Computed values

When GaN(101̄0) with one F on each top Ga and one H on each top N, after 2.0 N per nm² are each replaced by 3 F (0.99 nm² cell) is calculated with r2SCAN+rVV10 (remark: a rebuilt layer, which a real surface needn't reach; from a provisional projection), the mean ICOHP of the intact back bonds to N before the modification (surface Ga bonded to 1 F of the added atoms) is -5.66 eV and the mean ICOHP of the intact back bonds to N after the modification (surface Ga bonded to 1 F of the added atoms) is -6.08 eV.